Computed values

Y2ScIn2 (P4/mbm, No. 127), (100) facet, slab thickness = 15.6 Å / hybrid DFT (HSE06) / work function Φ: 3.42 eV
V2NiSi2 (C2/m), (001) surface, 15.2 Å film / hybrid DFT (HSE06) / theoretical energy band gap: 0.00 eV
CaLaIr (Pnma), neutral La vacancy, 24-atom cell / DFT (r2SCAN) / near-Fermi-level density of states (DOS, window half-width ≈ 0.4 eV): 0.594 states/eV per atom
Rh2CuSi (P4/mmm, No. 123), neutral Si on the Cu site (Si(Cu)), 32-atom simulation cell, with respect to the elemental phases / DFT (r2SCAN) / formation energy: -1.60 eV
Sc2Pt7RhIn6 (Pm) / PET-OMat-S (machine-learned potential) / B_0: 135 GPa
In2Al2BAs5 (R3m, No. 160), (11-20) facet, slab thickness = 4.0 Å / DFT (r2SCAN) / surface energy: 0.39 J/m²
La4Au3Ag (Pm, No. 6), Hf replacing La (Hf(La)) (site 4 of 4), 1 of 16 replaced / DFT (PBEsol) / near-Fermi-level density of states (DOS, window half-width ≈ 0.4 eV): 0.890 states/eV per atom
Sc3AlN4 (P-43m, No. 215) / RPA@r2SCAN / mixing enthalpy with respect to F-43m AlN and F-43m ScN: 85.29 meV atom⁻¹
PdIn2 (C2/m, No. 12), Ge replacing In (Ge(In)) (11-fold site), 1 of 24 replaced / optB88-vdW (remark: doubtful: it includes the strain energy of another functional's geometry) / substitutional energy: 0.38 eV
HgPH3 (P2_1/m, No. 11), 2D slab, 1 monolayer / r2SCAN+rVV10 / cleaving energy: 0.27 J/m²
LaIrIn2 (Cmcm, No. 63), (010) facet, slab thickness = 15.3 Å / DFT (r2SCAN) / average nearest-neighbor distance ⟨d_NN⟩: 2.850 Å / extent of the slab's atomic coordinates along the surface normal: 13.68 Å / minimum atomic pair distance r_min: 2.771 Å
Mg2HfTi3O10 (Cm, No. 8), neutral Ti vacancy (V(Ti)) (site 3 of 3), 48-atom simulation cell, with respect to the elemental phases / r2SCAN+D3(BJ)-ATM (remark: doubtful: it includes the strain energy of another functional's geometry) / formation energy: 14.98 eV